Simulation summary

formula, symmetry, functional, remark, formation energy [eV per atom]
tetragonal CrN2TiW2, P4mm, OFR2, -, -0.8
hexagonal GaGeHf4Si2, P-6m2, PET-MAD-S 1.6 (machine-learned potential), -, -0.5
monoclinic Dy2O7Si2, C2/m, SevenNet-l3i5+D3(BJ) (machine-learned potential), -, -3.3
Ni3AgCu2Al2, Pmmm, r²SCAN+rVV10, -, -0.3
tetragonal Al4W, I4/m, MACE-MPA-0 (machine-learned potential), -, -0.2
cubic CoGaRuV, F-43m, RPA@PBEsol, doubtful: it includes the strain energy of another functional's geometry, -0.4
tetragonal CoGaGe, P4/nmm, DFT-LDA, doubtful, -0.3
orthorhombic Be2Cd3Se4Te, Imm2, r2SCAN meta-GGA, -, -0.7